Computed values

Within r²SCAN, Sc$_{2}$ZrNi$_{4}$Ge$_{2}$Si$_{2}$ (Immm) is found to have an unsigned quadrupole coupling constant (QCC) of Zr of 4.69 MHz, a max. NQR freq. (Zr) of 1.39 MHz, a principal EFG component V$_{zz}$ at the Ni site of -2.38 ×10²¹ V/m², an EFG asymmetry (Ni) of 0.50, an unsigned quadrupole coupling constant (QCC) of Ni of 9.32 MHz and a max. NQR freq. (Ni) of 4.84 MHz.

Li$_{4}$NiTaO$_{6}$ (C2) was studied in HSE, where its max abs(m) in Ni atomic spheres equals 0.88 μB.

Within r²SCAN, ScPtZnIn (F$\bar{4}$3m) is found to have an E$_{f}$ of -0.7 eV atom⁻¹.

CoO$_{2}$ (C2/m) was studied in r2SCAN+U+rVV10, where its E above hull equals 200 meV/atom and its mass density equals 5.10 g cm⁻³.

Ni$_{7}$GaGe$_{2}$ (I4/mmm) was studied in r²SCAN, where its imaginary part of the dielectric constant due to interband transitions at 0.5 eV equals 109, its imaginary part of the dielectric constant due to interband transitions at 0.75 eV equals 59, its imaginary part of the dielectric constant due to interband transitions at 1 eV equals 57, its imaginary part of the dielectric constant due to interband transitions at 1.25 eV equals 42, its imaginary part of the dielectric constant due to interband transitions at 1.5 eV equals 27 and its imaginary part of the dielectric constant due to interband transitions at 2 eV equals 16.

Within r2SCAN with spin–orbit coupling, C8H6O6Pb (P-1) is found to have a band gap E$_{g}$ including spin-orbit coupling (r2SCAN) of 2.95 eV.

LaAu3 (Fm-3m) was studied in r²SCAN, where its unscreened Drude plasma energy equals 4.75 eV, its lowest plasmon energy ħω_pl equals 11.45 eV, its quasi-static Q$_{LSPR}$ (−ε$_{1}$/ε$_{2}$) at 633 nm equals 1.1, its solar absorptivity of the opaque material equals 35 %, its light transmittance τ$_{v}$ of a 10 nm layer equals 35 % and its average interband ε₂ between 800 and 2500 nm equals 38.

Y2TiAl3 (R-3m) was studied in r²SCAN (remark: With all its spins parallel, the crystal lies 22 meV per spin above this order in r2SCAN, which is far less than in the model. So its spins don't follow the model, and none of these values can be relied on), where its ⟨μ$_{spin}$(Ti)⟩ including induced moments equals 0.65 μB.

Within r²SCAN, HfTi$_{2}$B$_{6}$ (P6/mmm) is found to have a principal EFG component V$_{zz}$ at the Hf site of 7.79 ×10²¹ V/m², an EFG asymmetry (Hf) of 0.00, an unsigned quadrupole coupling constant (QCC) of Hf of 635 MHz, a max. NQR freq. (Hf) of 136 MHz, a principal EFG component V$_{zz}$ at the Ti site of 2.44 ×10²¹ V/m² and an EFG asymmetry (Ti) of 0.00.

Ca$_{2}$Zn$_{15}$Ga$_{2}$ (R$\bar{3}$m) was studied in r²SCAN, where its calculated bandgap equals 0.0 eV.

Within r²SCAN, Y$_{2}$PtGe$_{3}$ (Fmmm) is found to have an E$_{f}$ of -1.0 eV atom⁻¹.

ordered La$_{3}$PTe$_{1.5}$Se$_{0.5}$ (C2/m) was studied in r2SCAN+rVV10, where its cell volume per atom equals 31 A^3/atom.

Within r²SCAN, CaIn$_{2}$Ge (P4/mmm) is found to have a ⟨q$_{Bader}$⟩(Ca) of 1.31 e, a ⟨q$_{Bader}$⟩(In) of -0.21 e and a ⟨q$_{Bader}$⟩(Ge) of -0.89 e.

Cs$_{2}$CuHgBr$_{6}$ (I4/mmm) was studied in r2SCAN+U+rVV10, where its E$_{f}$ equals -1.2 eV atom⁻¹.

Within r²SCAN, Cd2Br3Cl (Pm) is found to have a r2SCAN-calculated gap in the absence of spin-orbit effects of 3.49 eV.

h-GaTe was studied in r2SCAN+rVV10 shifted to the HSE06 gap, where its zero-frequency electronic refractive index equals 2.97, its high-frequency relative permittivity equals 8.80, its index of refraction at 589 nm equals 3.34, its optical birefringence (λ → ∞) equals 0.121, its optical birefringence at 589 nm equals 0.134 and its threshold energy for direct absorption of 1 per micrometer equals 1.98 eV. Measurements on GaTe (C2/m) find an electronic permittivity of 6.2.